Simulation summary

According to DFT (r2SCAN), the Sr-Pt-Hg compound SrPt2Hg3 [#191] ([0001]–[11-20] shear strain: +2.25%) (remark: without LO-TO splitting) has a highest-frequency Γ mode without LO–TO splitting of 169 1/cm.
At the vdW-DF-cx level, ordered Cd0.25Hg0.25Zn0.5S [#111] ([110]–[001] shear strain: +5.4%) (remark: doubtful: the differences between the cells may be largely numerical noise or rounding; without LO-TO splitting) shows a highest-frequency Γ mode without LO–TO splitting of 304 1/cm.
According to MACE-MPA-0 (machine-learned potential), the Zr-Ti-Li-In compound ZrTiLiIn [#99] (remark: without LO-TO splitting) has a highest-frequency Γ mode without LO–TO splitting of 386 1/cm.
At the DFT (r2SCAN) level, Rh2CuTi3 [Cmmm] (remark: without LO-TO splitting) shows a highest-frequency Γ mode without LO–TO splitting of 265 1/cm.
At the DFT (PBEsol) level, magnesium silver tin selenide (MgAg2SnSe4) [#111] (+3% strain along [001], no Poisson relaxation) (remark: without LO-TO splitting) shows a highest-frequency Γ mode without LO–TO splitting of 273 1/cm.
At the DFT (r2SCAN) level, calcium cobalt carbide (Ca3CoC4) [#12] (-0.5% (100) biaxial strain) (remark: without LO-TO splitting) shows a highest-frequency Γ mode without LO–TO splitting of 1647 1/cm.
According to PET-MAD-S 1.6 (machine-learned potential), TaTi5C3N3 [P4mm] (remark: without LO-TO splitting) has a highest-frequency Γ mode without LO–TO splitting of 624 1/cm.
According to DFT (r2SCAN), the Mg-Pd compound Mg2Pd [#139] (using the Ti2Pd cell parameters) (remark: without LO-TO splitting) has a highest-frequency Γ mode without LO–TO splitting of 351 1/cm.
At the DFT (r2SCAN) level, Al3NP2 [#44] (under 10 GPa pressure) (remark: without LO-TO splitting) shows a highest-frequency Γ mode without LO–TO splitting of 730 1/cm.
According to DFT (PBEsol), Li5AgCu4 [Cmmm] (-2.25% uniaxial strain along [100], other dimensions held) (remark: without LO-TO splitting) has a highest-frequency Γ mode without LO–TO splitting of 461 1/cm.
According to PET-OMat-S (machine-learned potential), molybdenum tantalum carbide (MoTaC2) [#194] (remark: without LO-TO splitting) has a highest-frequency Γ mode without LO–TO splitting of 678 1/cm.
According to PET-OMAD-S (machine-learned potential), SnGeSi6 [Pmm2] (at 1 GPa) (remark: without LO-TO splitting) has a highest-frequency Γ mode without LO–TO splitting of 481 1/cm.